DFT results

LDA gives YScV₂O₈ (yttrium scandium vanadium oxide) (space group I-4m2, no. 119) (remark: doubtful: it includes the strain energy of another functional's geometry) an energy of mixing ΔE_mix (reference states: YVO₄ and ScVO₄, both in space group I41/amd) of 15.69 meV per atom.